First-principles data

mTASK predicts that silver copper aluminum telluride (AgCuAl2Te4) (space group I-42m, no. 121) has a harmonic mean of the directional hole effective masses of 0.373 m0.

PBEsol gives CdMgSr4P2As2 (space group Pm, no. 6) a harmonic mean of the directional hole effective masses of 0.269 m0, an arithmetic mean of the Voigt and Reuss shear moduli of 18.53 GPa, a VRH-averaged elastic modulus E of 48.73 GPa, a Hill-averaged Poisson ratio of 0.315 and a speed of sound (longitudinal, polycrystalline) of 4.024 km/s.

LDA gives KRb3Tl2I6 (space group C2) (remark: doubtful) a harmonic mean of the directional hole effective masses of 0.818 m0.

LDA predicts that rubidium zinc arsenide (Rb4ZnAs2) (space group R-3m, no. 166) has a harmonic mean of the directional hole effective masses of 1.470 m0.

mBEEF gives barium strontium magnesium phosphide (BaSrMgP2) (space group Cmc21, no. 36) a harmonic mean of the directional hole effective masses of 0.536 m0.

rVV10 predicts that magnesium actinium tin bromide (MgAcSnBr) (space group R-3m, no. 166) has a harmonic mean of the directional hole effective masses of 0.390 m0, an arithmetic mean of the Voigt and Reuss shear moduli of 18.46 GPa, a VRH-averaged elastic modulus E of 47.38 GPa, an elastic modulus C11 of 71.63 GPa and an elastic modulus C12 of 25.91 GPa.

r²SCAN predicts that NaSr2NSe (space group P4/mmm) has a harmonic mean of the directional hole effective masses of 0.350 m0 and a median photon energy hν for optical transitions of 4.651 eV.

optB88-vdW gives Lu4S3O4 (space group Amm2, no. 38) a harmonic mean of the directional hole effective masses of 0.794 m0.

AM05 predicts that K2TlPO4 (space group Imm2) (remark: doubtful) has a harmonic mean of the directional hole effective masses of 1.376 m0.

r²SCAN+rVV10 gives HgMg4S2Se3 (space group R3m, no. 160) a harmonic mean of the directional hole effective masses of 0.379 m0.

r²SCAN predicts that Cd4S2SeTe (space group P3m1) has a harmonic mean of the directional hole effective masses of 0.282 m0.

HLE16 gives Rb6H4IBr (space group C2/m, no. 12) (remark: doubtful) a harmonic mean of the directional hole effective masses of 5.634 m0.

rVV10 gives ZrSe2Cl2 (space group P-1, no. 2) (remark: doubtful) a harmonic mean of the directional hole effective masses of 1.847 m0.

PBEsol predicts that Mg2Cd4S3Se3 (space group P3m1) has a harmonic mean of the directional hole effective masses of 0.402 m0, an arithmetic mean of the Voigt and Reuss shear moduli of 15.83 GPa, a VRH-averaged elastic modulus E of 43.30 GPa, an elastic modulus C11 of 77.23 GPa and an elastic modulus C12 of 46.41 GPa.

PBEsol gives SnSbO2I (space group I4mm, no. 107) (remark: doubtful) a harmonic mean of the directional hole effective masses of 1.011 m0.

r²SCAN gives RbCs2Br3F6 (space group C2/m, no. 12) a harmonic mean of the directional hole effective masses of 3.408 m0, a maximum phonon frequency at Γ (simulation cell) of 454.8 cm⁻¹ and an excess enthalpy over a mechanical mixture of R-3m RbBrF2 and R-3m CsBrF2 of 0.339 meV per atom.